| formula | symmetry | system | method | remark | result |
|---|---|---|---|---|---|
| WTi₄Ge₃ | C2/c | neutral germanium vacancy (V(Ge)) (next to 2 Ge and 8 Ti), 32-atom simulation cell | SCAN+rVV10 | - | D(E) averaged from about 0.4 eV below to about 0.4 eV above E_F 0.811 states/eV per atom |
| NiCo₄Fe₃B₄ | Cmm2 | - | r2SCAN | - | D(E) averaged from about 0.4 eV below to about 0.4 eV above E_F 0.539 states/eV per atom; spin polarisation near the Fermi level -53.42 %; maximum local spin moment 2.577 Bohr magnetons |
| AgPd₄Sr | F-43m | cadmium substituting for silver (Cd(Ag)), doped with 25% cadmium | r2SCAN | - | D(E) averaged from about 0.4 eV below to about 0.4 eV above E_F 0.584 states/eV per atom |
| Zn₃Cu₄ | R-3 | aluminum substituting for zinc (Al(Zn)), doped with 16.7% aluminum | optB88-vdW | - | D(E) averaged from about 0.4 eV below to about 0.4 eV above E_F 0.247 states/eV per atom |
| AuAl7 | Fm-3m | neutral Au vacancy, 64-atom cell | PBEsol | - | D(E) averaged from about 0.4 eV below to about 0.4 eV above E_F 0.387 states/eV per atom |
| Ti₅Se₄ | I4/m | - | HSEsol | - | D(E) averaged from about 0.4 eV below to about 0.4 eV above E_F 0.551 states/eV per atom |
| AlRh₃La₂ | R-3m | neutral lanthanum antisite on the aluminum site (La(Al)), 24-atom simulation cell | HSE06 | - | D(E) averaged from about 0.4 eV below to about 0.4 eV above E_F 0.391 states/eV per atom |
| Al₃NiMg₂ | P6₃/mmc | neutral nickel vacancy (V(Ni)), 36-atom simulation cell | BEEF-vdW | - | D(E) averaged from about 0.4 eV below to about 0.4 eV above E_F 0.346 states/eV per atom |
| Fe2Pt5Pd5 | C2/m | - | r2SCAN | - | D(E) averaged from about 0.4 eV below to about 0.4 eV above E_F 0.786 states/eV per atom; spin polarisation near the Fermi level -17.57 %; maximum local spin moment 3.555 Bohr magnetons |
| V₂Ta₅C₇ | R-3m | phosphorus substituting for carbon (P(C)) (site 4 of 4), doped with 4.76% phosphorus | BEEF-vdW | - | D(E) averaged from about 0.4 eV below to about 0.4 eV above E_F 0.393 states/eV per atom |
| PtBiSb | P213 | neutral Sb-on-Bi antisite, 24-atom cell | r2SCAN+D3(BJ)-ATM+SOC | - | D(E) averaged from about 0.4 eV below to about 0.4 eV above E_F 0.247 states/eV per atom |
| PdAl2 | Fm-3m | Mn substituting for Pd, 1 in 16 | r2SCAN | doubtful | D(E) averaged from about 0.4 eV below to about 0.4 eV above E_F 0.346 states/eV per atom; net magnetic moment of the simulation cell (spin only) 3.617 Bohr magnetons |
| Hf3Rh2CuGaAl2 | Cm | neutral Rh vacancy, 27-atom cell | HSE06 | - | D(E) averaged from about 0.4 eV below to about 0.4 eV above E_F 0.236 states/eV per atom |
| Zn₈TiMg₃ | P3m1 | indium substituting for magnesium (In(Mg)) (next to 4 Mg and 12 Zn), 1-in-9 replacement | PBEsol | - | D(E) averaged from about 0.4 eV below to about 0.4 eV above E_F 0.522 states/eV per atom |
| PdTa | P4/nmm | zirconium substituting for tantalum (Zr(Ta)), 1-in-16 replacement | r2SCAN+SOC | - | D(E) averaged from about 0.4 eV below to about 0.4 eV above E_F 0.517 states/eV per atom |
| MoYBa₂O₆ | Fm-3m | - | r2SCAN+SOC | - | D(E) averaged from about 0.4 eV below to about 0.4 eV above E_F 0.389 states/eV per atom |
| SrBiAs | Cmcm | - | HSEsol | doubtful | D(E) averaged from about 0.4 eV below to about 0.4 eV above E_F 0.296 states/eV per atom |
| AgPd₁₂Hf₃ | P4/mmm | neutral silver antisite on the hafnium site (Ag(Hf)) (site 1 of 2), 32-atom simulation cell | PBEsol | doubtful | D(E) averaged from about 0.4 eV below to about 0.4 eV above E_F 0.759 states/eV per atom |
| ZnNiPdBa | R3m | - | optB88-vdW | - | D(E) averaged from about 0.4 eV below to about 0.4 eV above E_F 0.569 states/eV per atom |
| In₃Ag₂RhLa₃ | P31m | - | optB88-vdW | - | D(E) averaged from about 0.4 eV below to about 0.4 eV above E_F 0.911 states/eV per atom |
| Cu₂Au₁₃ | P-1 | - | WC | doubtful | D(E) averaged from about 0.4 eV below to about 0.4 eV above E_F 0.257 states/eV per atom |
| Zn₃Zr₃N | Fd-3m | silicon substituting for zinc (Si(Zn)) (12-fold site), 1-in-12 replacement | vdW-DF | - | D(E) averaged from about 0.4 eV below to about 0.4 eV above E_F 0.632 states/eV per atom |
| Y₂LaMg₉ | R-3m | barium substituting for lanthanum (Ba(La)), 1-in-4 replacement | HSEsol | - | D(E) averaged from about 0.4 eV below to about 0.4 eV above E_F 0.690 states/eV per atom |
| VMn₇B₈ | C2 | dopants on nearby sites | PBEsol | - | D(E) averaged from about 0.4 eV below to about 0.4 eV above E_F 0.735 states/eV per atom; spin polarisation near the Fermi level 25.02 %; net magnetic moment of the simulation cell (spin only) 18.39 Bohr magnetons; maximum local spin moment 1.543 Bohr magnetons; E_int of the pair (< 0 for attraction) -0.089 eV |
| ZnGeH6 | R-3 | - | PBEsol | - | D(E) averaged from about 0.4 eV below to about 0.4 eV above E_F 0.117 states/eV per atom |
| Pt₂Mg | I4₁/amd | aluminum substituting for magnesium (Al(Mg)), 1-in-8 replacement | r2SCAN+rVV10 | - | D(E) averaged from about 0.4 eV below to about 0.4 eV above E_F 0.393 states/eV per atom |
| PdY₄S₂ | Cmcm | neutral palladium vacancy (V(Pd)), 28-atom simulation cell | PBEsol | doubtful: it relaxed to a cell whose proportions differ from the given one's by over 8% | D(E) averaged from about 0.4 eV below to about 0.4 eV above E_F 0.741 states/eV per atom |
| Al₄Ba₂Si₃Ge | C222 | - | rev-vdW-DF2 | - | D(E) averaged from about 0.4 eV below to about 0.4 eV above E_F 0.333 states/eV per atom |
| ordered Sn₀.₃Ge₀.₇ | Imm2 | neutral tin vacancy (V(Sn)) (site 3 of 3), 30-atom simulation cell | LDA | - | D(E) averaged from about 0.4 eV below to about 0.4 eV above E_F 0.253 states/eV per atom |
| ZrTiN2 | P4mm | neutral Zr-on-Ti antisite (site 3 of 3), 48-atom cell | HISS | - | D(E) averaged from about 0.4 eV below to about 0.4 eV above E_F 0.306 states/eV per atom |
| Hf2RuAl3 | R-3m | neutral Hf vacancy, 24-atom cell | LDA | - | D(E) averaged from about 0.4 eV below to about 0.4 eV above E_F 0.740 states/eV per atom |
| Mn₂CrSi | P4/mmm | - | r2SCAN | - | D(E) averaged from about 0.4 eV below to about 0.4 eV above E_F 0.636 states/eV per atom |